CCSD(T)//ωB97X-D3(BJ) predicts that the formation of Si(CH2)(CH3)3 and HCl from Si(CH3)4 and a free Cl atom via gas-phase abstraction (remark: the same calculation in ωB97M-V missed its lab check on activation energies; the saddle lies below the separated products) has an activation enthalpy at 298 K (from separated reactants, doublet path) of -8.7 kJ/mol. PW6B95-D3(BJ)//ωB97X-D3(BJ) predicts that the gas-phase abstraction pathway from ZrF4 + SiCl3 to ZrF3 + SiCl3F (remark: the same calculation in ωB97M-V missed its lab check on activation energies) has an activation enthalpy at 298 K (from separated reactants, doublet path) of 15.0 kJ/mol. ωB97M-V//ωB97X-D3(BJ) predicts that gas-phase CH4 activation by Ir(CH2CHCH2)(CO)2 through oxidative addition to yield IrH(CH2CHCH2)(CH3)(CO)2 (remark: this method missed its lab check on activation energies) has an activation enthalpy at 298 K (from separated reactants, singlet path) of 126.4 kJ/mol. ωB97M-V//ωB97X-D3(BJ) predicts that the gas-phase ligand exchange PtH2(CH3)Cp + SiH4 → PtH3Cp + SiH3CH3 (remark: not checked against measurements; part of the path wasn't followed, so the barrier may be higher; a far lower saddle may exist) has an activation enthalpy at 298 K (from separated reactants, singlet path) of 177.1 kJ/mol.